With r²SCAN+rVV10, we obtain for HfF4 (P21/c, monoclinic) a mass per unit volume of 7.28 g/cm3 and an E_coh per atom of 6.17 eV per atom. When HfF4 (C2/c) is measured, the density is 7.1 g/cm³ and the cohesive energy is 5.97 eV per atom (heats of formation).
Calculations on BiMnF6 (P21/m, monoclinic) with r²SCAN+U+rVV10 yield a mass per unit volume of 6.05 g/cm3 and an energy relative to competing phases of 23 meV atom⁻¹.
Calculations on CuAlSn2P4 (Pc, monoclinic) with r²SCAN+rVV10 yield a mass per unit volume of 4.30 g/cm3 and an E_coh per atom of 3.89 eV per atom.
With r2SCAN, we obtain for Hf2Ag3B3 (Cmcm) a mass per unit volume of 11.07 g/cm3, an energy relative to competing phases of 19 meV atom⁻¹, an E_coh per atom of 5.58 eV per atom and a DOS(EF) of 0.18 per eV per atom.
With PBEsol, we obtain for Ti2VGa (Cmcm) a mass per unit volume of 6.05 g/cm3, an energy relative to competing phases of 37 meV atom⁻¹ and a DOS(EF) of 0.90 per eV per atom.
With r2SCAN, we obtain for Ca3Zr4As3 (Cmcm, orthorhombic) a mass per unit volume of 5.02 g/cm3, an energy relative to competing phases of 72 meV atom⁻¹, an E_coh per atom of 4.72 eV per atom and a DOS(EF) of 0.31 per eV per atom.
With r2SCAN, we obtain for Na7TaO6 (R3) a mass per unit volume of 4.02 g/cm3, an energy relative to competing phases of 75 meV atom⁻¹ and an E_coh per atom of 4.27 eV per atom.
Calculations on Sr2LaGaS5 (Pnma, orthorhombic) with r2SCAN yield a mass per unit volume of 4.06 g/cm3, an energy relative to competing phases of 56 meV atom⁻¹ and an E_coh per atom of 4.80 eV per atom.
Calculations on ScIn3S6 (I41md, tetragonal) with r²SCAN+rVV10 yield a mass per unit volume of 4.13 g/cm3 and an E_coh per atom of 4.17 eV per atom.
Calculations on Co2Au2O5 (P-1) with r²SCAN+U yield a mass per unit volume of 9.01 g/cm3, an energy relative to competing phases of 155 meV atom⁻¹ and a DOS(EF) of 0.18 per eV per atom.
Calculations on SrMo2SnAs6 (P1, triclinic) with r2SCAN yield a mass per unit volume of 6.55 g/cm3, an energy relative to competing phases of 147 meV atom⁻¹, an E_coh per atom of 3.67 eV per atom and a DOS(EF) of 0.24 per eV per atom.
With r2SCAN, we obtain for NaRh2NbO6 (P-31m, trigonal) a mass per unit volume of 4.84 g/cm3, an energy relative to competing phases of 175 meV atom⁻¹ and an E_coh per atom of 5.19 eV per atom.
Calculations on LaBiPdS5 (Pmc21, orthorhombic) with r²SCAN+rVV10 yield a mass per unit volume of 6.06 g/cm3, an energy relative to competing phases of 77 meV atom⁻¹, an E_coh per atom of 4.33 eV per atom and a DOS(EF) of 0.02 per eV per atom.
Calculations on Au5Ge3F (P1, triclinic) with PBEsol yield a mass per unit volume of 12.08 g/cm3 and a DOS(EF) of 0.29 per eV per atom.
With r2SCAN, we obtain for MgSi5 (P21/m, monoclinic) a mass per unit volume of 2.36 g/cm3, an energy relative to competing phases of 130 meV atom⁻¹, an E_coh per atom of 4.10 eV per atom and a DOS(EF) of 0.10 per eV per atom.
Calculations on CoSnF4 (P-1, triclinic) with r²SCAN+U+rVV10 yield a mass per unit volume of 4.96 g/cm3.
Calculations on Zn3GeO5 (P21) with r2SCAN yield a mass per unit volume of 5.00 g/cm3, an energy relative to competing phases of 38 meV atom⁻¹ and an E_coh per atom of 4.19 eV per atom.
With r2SCAN, we obtain for Cr4CH3 (R-3m, rhombohedral) a mass per unit volume of 5.88 g/cm3, an energy relative to competing phases of 139 meV atom⁻¹, an E_coh per atom of 3.55 eV per atom and a DOS(EF) of 0.38 per eV per atom.
With r2SCAN, we obtain for Ir2MnSn (Cmmm, orthorhombic) a mass per unit volume of 14.93 g/cm3, an energy relative to competing phases of 109 meV atom⁻¹, an E_coh per atom of 5.44 eV per atom and a DOS(EF) of 0.34 per eV per atom.
Calculations on Zr3Mo3B2CN3 (Amm2, orthorhombic) with r2SCAN yield a mass per unit volume of 7.85 g/cm3, an energy relative to competing phases of 85 meV atom⁻¹, an E_coh per atom of 6.81 eV per atom and a DOS(EF) of 0.34 per eV per atom.
With r2SCAN, we obtain for LaRhB (C2/m, monoclinic) a mass per unit volume of 7.88 g/cm3, an energy relative to competing phases of 530 meV atom⁻¹, an E_coh per atom of 5.41 eV per atom and a DOS(EF) of 0.44 per eV per atom.
With r²SCAN+rVV10, we obtain for Ca2Si (P-62m, hexagonal) a mass per unit volume of 2.18 g/cm3, an energy relative to competing phases of 41 meV atom⁻¹ and an E_coh per atom of 3.60 eV per atom. Experimentally, Ca2Si (PbCl2 type, Pnma) has a density of 2.17 g/cm³.
With r²SCAN+rVV10, we obtain for SrAgBi (Pnma, orthorhombic) a mass per unit volume of 7.79 g/cm3, an energy relative to competing phases of 6 meV atom⁻¹, an E_coh per atom of 3.25 eV per atom and a DOS(EF) of 0.01 per eV per atom.
Calculations on NiZrO3 (Cmcm, orthorhombic) with r²SCAN+U yield a mass per unit volume of 6.48 g/cm3.